crystal, symmetry, case, functional, remark, result
amorphous 1:1:2 indium-gallium-zinc oxide, -, "O atom (bonded to 1 In, 1 Ga and 2 Zn; 3.18 Å from the defect) at an O vacancy holding one H (charge -1; as H on metal; the missing O was bonded to 1 Ga and 2 Zn; nearest metals Ga at 1.8 Å, Zn at 2.0 Å, Zn at 2.6 Å, Zn at 3.2 Å and Zn at 3.7 Å)", HSE06 on r²SCAN geometries, "such values missed their lab check; a learned potential made the glass; it may ionize in a larger cell; metals trap two of the electrons, and in HSE06 such forms are almost never as stable as charge +1; includes a lasting rearrangement of the glass", quadrupole coupling C_Q of ¹⁷O 3.78 MHz
reaction Ru(CH2CHCHCH2)(PhEt)* → Ru(cyclo[C(CHCH3)CHCHCHCHCH])(CH2CHCHCH2)* + H* on Ru(0001) precovered with 7.5 NH per nm², -, "1.59 nm² cell, PhEt: ethylbenzene", optB88-vdW//rev-vdW-DF2, the same calculation in rev-vdW-DF2 missed its lab check on clean surfaces' barriers, "activation barrier from the adsorbed reactant 0.62 eV; energy of the transition state relative to the gas-phase reactant -0.42 eV; energy of the transition state less that on the clean surface, both relative to the gas 2.32 eV"
coincidence interface of Ir(111) with β-Si3N4(0001), -, "25:3 lattice match, 30° rotation, strains of 3.2% and 3.2% in Si3N4", r²SCAN+rVV10, not checked against measurements; an idealized interface, "work of cleaving inside the Ir, leaving its interfacial layer attached 5.07 J/m²"
Al substituting for Sc at the Σ5 (210)[001] symmetric tilt grain boundary in L12 Al3Sc, -, solute coverage of 0.89 nm⁻², r²SCAN, not checked against measurements, segregation energy from the same sort of site in bulk Al3Sc (negative if bound) (most stable site) -0.44 eV
gaseous AsH3, -, name: arsine, PBE0-D3(BJ)//ωB97X-D3(BJ), -, vertical ionization energy 10.40 eV; adiabatic ionization energy 9.70 eV
Si, -, "Nb_i, ground-state configuration in each charge state", HSE06, -, "relaxation volume (charge -1, Fermi level at the valence band top) 4.5 Å³; relaxation volume (charge -1, Fermi level at the conduction band bottom) 7.4 Å³; slope of the formation energy with tensile biaxial strain in the (001) plane (charge -1, Fermi level at the valence band top) -35 meV/%; slope of the formation energy with tensile strain under uniaxial stress along [110] (charge -1, Fermi level at the valence band top) -16 meV/%"
"HfO2:Si (P21/c monoclinic, Si on 12.5% of cation sites) with the dopants filling neighbouring cation layers in turn, the layers normal to the b axis of the polar phase", -, "no external stress, supercell composition Hf28Si4O64", r²SCAN, the monoclinic phase is strongly distorted, mean static permittivity (at fixed strain) 17.9; lowest principal static permittivity (at fixed strain) 15.0; middle principal static permittivity (at fixed strain) 18.0; highest principal static permittivity (at fixed strain) 20.8
gas-phase ion-pair formation e⁻ + InMe2(NHtBu) → InMe2⁻ + NHtBu⁺ (rearranged) + e⁻, -, -, ωB97M-V//ωB97X-D3(BJ), not checked against measurements, thermochemical threshold energy at 0 K 6.72 eV
gas-phase dissociation GeMe3(OAc) → GeMe3 + OAc, -, -, ωB97M-V//ωB97X-D3(BJ), not checked against measurements, bond dissociation energy at 0 K 4.51 eV
an isolated pair of neutral La and W atoms, -, "lowest electronic state found, head-on collision, by centre-of-mass energy", scalar-relativistic Hartree-Fock, "not checked against measurements; lacks spin-orbit coupling, which matters here", distance of closest approach (at 3 eV) 2.065 Å; distance of closest approach (at 10 eV) 1.788 Å; distance of closest approach (at 30 eV) 1.546 Å; distance of closest approach (at 100 eV) 1.268 Å; distance of closest approach (at 300 eV) 1.016 Å
gas-phase reaction Ta(nBu)Cl4 → TaHCl4 + C4H8, -, C4H8: 1-butene, transition-state theory on r²SCAN-D4//PBE0-D3(BJ), not checked against measurements; the saddle lies below the separated products, log10 of the high-pressure rate constant in s⁻¹ (200 °C) 2.6; log10 of the high-pressure rate constant in s⁻¹ (300 °C) 4.5; log10 of the high-pressure rate constant in s⁻¹ (400 °C) 5.8
non-crystalline In-Ga oxide of metal composition In:Ga = 3:1, -, "O atom (bonded to 2 In and 1 Ga; to 3 In and 1 Ga without the defect; 3.85 Å from the defect) at interstitial H (charge +1; as a hydroxyl; nearest metals In at 2.5 Å, In at 2.7 Å, In at 2.7 Å, In at 2.9 Å and In at 3.0 Å)", r²SCAN, "not checked against measurements; a learned potential made the glass; includes a lasting rearrangement of the glass; without the cell's charged background, about 0.2 eV higher per unit of positive charge; with the core hole its sign may differ", initial-state O 1s binding-energy shift (relative to its element's mean in the defect-free film) -0.07 eV; initial-state O 1s binding-energy shift (relative to the same atom without the defect) -0.58 eV
amorphous Al2O3 film surface with an areal OH density of 7.2/nm², -, "reaction O-H* + SiMe2(nBu)(NMe2) → O-SiMe2(nBu)* + HNMe2 (SiMe2(nBu)(NMe2) = butyl(dimethylamino)dimethylsilane), surface cell area 2.22 nm², p = 10 Pa", transition-state theory on rev-vdW-DF2//r²SCAN+rVV10, not checked against measurements; one patch of a glass that a learned potential made; the slab has a lower form, Arrhenius activation energy of desorption of the gaseous product (250 °C) 0.26 eV; log10 of the rate constant of desorption of the gaseous product in s⁻¹ (250 °C) 13.0
gaseous Mo(C5H5)(CO)3H, -, "from the crystal with space group P21/c, 4 formula units per primitive cell", rev-vdW-DF2, -, dipole moment 4.64 D; lowest harmonic wavenumber 26 cm-1; mean Mo-C bond length 2.218 Å
Sc5Si3, P63/mcm, cell and coordinates from the r²SCAN meta-GGA, HSE06, -, ballistic conductance per area (across the (0001) plane) 0.239 ×10¹⁵ S/m²; ballistic conductance per area (across the (10-10) plane) 0.210 ×10¹⁵ S/m²; ballistic conductance per area (across the (11-20) plane) 0.207 ×10¹⁵ S/m²; ballistic conductance per area (across the (10-11) plane) 0.237 ×10¹⁵ S/m²
rhombohedral Sb2Te3, R-3m, As_Sb, r²SCAN+rVV10 with HSE06 band edges, this method missed its lab check, only stable charge 0.00 e